We ran r2SCAN meta-GGA on YZrFe6B4 (space group Pmmm) and found that its per-atom electron population of the occupied B(2p) states is 2.7 and its occupied B 2p band centre relative to E<sub>F</sub> is -3.91 eV.
We ran r²SCAN+rVV10 on monoclinic C<sub>14</sub>H<sub>12</sub>O<sub>8</sub>SZn (space group P2/c, No. 13) and found that its per-atom electron population of the occupied Zn(3d) states is 10, its band center ε_3d − E<sub>VBM</sub> of occupied Zn states is -4.08 eV, its per-atom electron population of the occupied H(1s) states is 0.6, its band center ε_1s − E<sub>VBM</sub> of occupied H states is -5.57 eV, its per-atom electron population of the occupied C(2p) states is 2.7 and its band center ε_2p − E<sub>VBM</sub> of occupied C states is -4.18 eV.
When monoclinic HfZr<sub>2</sub>Ni<sub>3</sub>PdAs<sub>4</sub> (space group Pm, No. 6) is calculated with r2SCAN meta-GGA, the per-atom electron population of the occupied Hf(5d) states is 3.2, the occupied Hf 5d band centre relative to E<sub>F</sub> is -3.28 eV, the per-atom electron population of the occupied Zr(4d) states is 3.1, the occupied Zr 4d band centre relative to E<sub>F</sub> is -3.08 eV, the per-atom electron population of the occupied Ni(3d) states is 8.9 and the occupied Ni 3d band centre relative to E<sub>F</sub> is -2.23 eV.
We ran r2SCAN meta-GGA on tetragonal Fe<sub>2</sub>NiB (space group I-4, No. 82) and found that its per-atom electron population of the occupied Fe(3d) states is 6.7, its occupied Fe 3d band centre relative to E<sub>F</sub> is -3.01 eV, its per-atom electron population of the occupied Ni(3d) states is 8.8, its occupied Ni 3d band centre relative to E<sub>F</sub> is -2.68 eV, its per-atom electron population of the occupied B(2p) states is 2.9 and its occupied B 2p band centre relative to E<sub>F</sub> is -4.58 eV.
When cubic Ba<sub>3</sub>Lu<sub>2</sub>Zn<sub>5</sub>O<sub>11</sub> (space group F-43m, No. 216) is calculated with r2SCAN meta-GGA, the per-atom electron population of the occupied Ba(5p) states is 5.9, the band center ε_5p − E<sub>VBM</sub> of occupied Ba states is -11.65 eV, the per-atom electron population of the occupied Lu(5d) states is 1.3, the band center ε_5d − E<sub>VBM</sub> of occupied Lu states is -2.60 eV, the per-atom electron population of the occupied Lu(4f) states is 14 and the band center ε_4f − E<sub>VBM</sub> of occupied Lu states is -1.67 eV.
When Er2MnC4 (space group P-1) is calculated with r2SCAN meta-GGA, the per-atom electron population of the occupied Er(5d) states is 1.9, the occupied Er 5d band centre relative to E<sub>F</sub> is -3.97 eV, the per-atom electron population of the occupied Mn(3d) states is 5.7, the occupied Mn 3d band centre relative to E<sub>F</sub> is -2.48 eV, the per-atom electron population of the occupied C(2p) states is 3.2 and the occupied C 2p band centre relative to E<sub>F</sub> is -4.97 eV.
When tetragonal Gd<sub>2</sub>Cu<sub>2</sub>O<sub>2</sub>SeS (space group P4mm, No. 99) is calculated with r2SCAN meta-GGA, the per-atom electron population of the occupied Gd(5d) states is 1.3, the band center ε_5d − E<sub>VBM</sub> of occupied Gd states is -4.27 eV, the per-atom electron population of the occupied Gd(4f) states is 7.1, the band center ε_4f − E<sub>VBM</sub> of occupied Gd states is -4.53 eV, the per-atom electron population of the occupied Cu(3d) states is 9.8 and the band center ε_3d − E<sub>VBM</sub> of occupied Cu states is -2.15 eV.
When monoclinic Ba<sub>7</sub>SrPd<sub>3</sub> (space group Cm, No. 8) is calculated with r²SCAN+rVV10, the per-atom electron population of the occupied Ba(5p) states is 6.0, the occupied Ba 5p band centre relative to E<sub>F</sub> is -14.43 eV, the per-atom electron population of the occupied Pd(4d) states is 9.7 and the occupied Pd 4d band centre relative to E<sub>F</sub> is -3.08 eV.
When tetragonal BaPd<sub>3</sub>As (space group P4/nmm, No. 129) is calculated with r2SCAN meta-GGA, the per-atom electron population of the occupied As(4p) states is 3.9 and the occupied As 4p band centre relative to E<sub>F</sub> is -3.62 eV.
We ran r2SCAN meta-GGA on trigonal K<sub>3</sub>CaMg<sub>2</sub>H<sub>9</sub> (space group P-3m1, No. 164) and found that its per-atom electron population of the occupied K(3p) states is 6.0, its band center ε_3p − E<sub>VBM</sub> of occupied K states is -12.75 eV, its per-atom electron population of the occupied H(1s) states is 1.6 and its band center ε_1s − E<sub>VBM</sub> of occupied H states is -1.34 eV.
We ran r²SCAN+rVV10 on InSbTe3 (space group R3m) and found that its per-atom electron population of the occupied Te(5s) states is 1.8, its band center ε_5s − E<sub>VBM</sub> of occupied Te states is -11.15 eV, its per-atom electron population of the occupied Te(5p) states is 4.3 and its band center ε_5p − E<sub>VBM</sub> of occupied Te states is -2.65 eV.
When GaZr4S8 (space group R-3m) is calculated with r²SCAN+rVV10, the per-atom electron population of the occupied Ga(4s) states is 1.7, the occupied Ga 4s band centre relative to E<sub>F</sub> is -4.37 eV, the per-atom electron population of the occupied Ga(4p) states is 1.2, the per-atom electron population of the occupied Zr(4d) states is 2.7, the per-atom electron population of the occupied S(3p) states is 4.6 and the occupied S 3p band centre relative to E<sub>F</sub> is -3.93 eV.
When monoclinic cadmium disulfate (space group P2<sub>1</sub>/c, No. 14) is calculated with r2SCAN meta-GGA, the per-atom electron population of the occupied Cd(4d) states is 10, the band center ε_4d − E<sub>VBM</sub> of occupied Cd states is -5.65 eV, the per-atom electron population of the occupied S(3p) states is 1.3, the band center ε_3p − E<sub>VBM</sub> of occupied S states is -6.31 eV, the per-atom electron population of the occupied O(2p) states is 4.9 and the band center ε_2p − E<sub>VBM</sub> of occupied O states is -2.93 eV.
When cubic Cs<sub>2</sub>RbCoCl<sub>6</sub> (space group Fm-3m, No. 225) is calculated with r²SCAN+U+rVV10, the per-atom electron population of the occupied Cl(3p) states is 5.6 and the band center ε_3p − E<sub>VBM</sub> of occupied Cl states is -1.36 eV.
We ran r2SCAN meta-GGA on tetragonal Sr<sub>2</sub>AgAu<sub>3</sub>In<sub>4</sub> (space group P-4m2, No. 115) and found that its per-atom electron population of the occupied In(5p) states is 2.5 and its occupied In 5p band centre relative to E<sub>F</sub> is -2.64 eV.
When trigonal Rb<sub>3</sub>Hg<sub>2</sub>ZnF<sub>9</sub> (space group P-3m1, No. 164) is calculated with r2SCAN meta-GGA, the per-atom electron population of the occupied F(2p) states is 5.8 and the band center ε_2p − E<sub>VBM</sub> of occupied F states is -2.82 eV.
We ran r2SCAN meta-GGA on tetragonal Ta<sub>3</sub>W<sub>4</sub> (space group I4/mmm, No. 139) and found that its per-atom electron population of the occupied Ta(5d) states is 4.0, its occupied Ta 5d band centre relative to E<sub>F</sub> is -2.10 eV, its per-atom electron population of the occupied W(5d) states is 5.0 and its occupied W 5d band centre relative to E<sub>F</sub> is -2.37 eV.
When hexagonal ScMgZn<sub>2</sub> (space group P6<sub>3</sub>/mmc, No. 194) is calculated with r2SCAN meta-GGA, the per-atom electron population of the occupied Sc(3d) states is 2.4, the occupied Sc 3d band centre relative to E<sub>F</sub> is -1.69 eV, the per-atom electron population of the occupied Zn(3d) states is 10 and the occupied Zn 3d band centre relative to E<sub>F</sub> is -7.63 eV.
We ran r2SCAN meta-GGA on tetragonal Ba<sub>4</sub>AuIn<sub>3</sub> (space group P4/mmm, No. 123) and found that its per-atom electron population of the occupied Ba(5p) states is 6.0, its occupied Ba 5p band centre relative to E<sub>F</sub> is -14.13 eV, its per-atom electron population of the occupied Au(5d) states is 9.9, its occupied Au 5d band centre relative to E<sub>F</sub> is -4.30 eV, its per-atom electron population of the occupied In(5s) states is 1.7 and its occupied In 5s band centre relative to E<sub>F</sub> is -5.02 eV.
When tetragonal VCr<sub>2</sub>Ni<sub>9</sub> (space group P4/mmm, No. 123) is calculated with r2SCAN meta-GGA, the per-atom electron population of the occupied V(3d) states is 3.9, the occupied V 3d band centre relative to E<sub>F</sub> is -2.93 eV, the per-atom electron population of the occupied Cr(3d) states is 5.1, the occupied Cr 3d band centre relative to E<sub>F</sub> is -2.34 eV, the per-atom electron population of the occupied Ni(3d) states is 8.8 and the occupied Ni 3d band centre relative to E<sub>F</sub> is -2.25 eV.
When orthorhombic Ho<sub>3</sub>WB<sub>7</sub> (space group Cmcm, No. 63) is calculated with r2SCAN meta-GGA, the per-atom electron population of the occupied Ho(5d) states is 2.1, the occupied Ho 5d band centre relative to E<sub>F</sub> is -3.16 eV, the per-atom electron population of the occupied W(5d) states is 4.7, the occupied W 5d band centre relative to E<sub>F</sub> is -3.56 eV, the per-atom electron population of the occupied B(2p) states is 2.5 and the occupied B 2p band centre relative to E<sub>F</sub> is -3.85 eV.
When triclinic Ni<sub>2</sub>CuZn<sub>9</sub> (space group P-1, No. 2) is calculated with r2SCAN meta-GGA, the per-atom electron population of the occupied Ni(3d) states is 9.1, the occupied Ni 3d band centre relative to E<sub>F</sub> is -1.76 eV, the per-atom electron population of the occupied Cu(3d) states is 9.8, the occupied Cu 3d band centre relative to E<sub>F</sub> is -3.61 eV, the per-atom electron population of the occupied Zn(3d) states is 10 and the occupied Zn 3d band centre relative to E<sub>F</sub> is -7.92 eV.
When orthorhombic Sr<sub>2</sub>YInS<sub>5</sub> (space group Cmc2<sub>1</sub>, No. 36) is calculated with r2SCAN meta-GGA, the per-atom electron population of the occupied Y(4d) states is 1.8, the per-atom electron population of the occupied In(5s) states is 0.9, the band center ε_5s − E<sub>VBM</sub> of occupied In states is -6.19 eV, the per-atom electron population of the occupied In(5p) states is 1.6, the per-atom electron population of the occupied S(3p) states is 5.0 and the band center ε_3p − E<sub>VBM</sub> of occupied S states is -1.66 eV.
We ran r2SCAN meta-GGA on GaVSe3 (space group Pnma) and found that its per-atom electron population of the occupied Ga(4s) states is 1.0, its band center ε_4s − E<sub>VBM</sub> of occupied Ga states is -7.48 eV, its per-atom electron population of the occupied Ga(4p) states is 1.7, its per-atom electron population of the occupied V(3d) states is 3.6, its band center ε_3d − E<sub>VBM</sub> of occupied V states is -1.59 eV and its per-atom electron population of the occupied Se(4p) states is 4.5.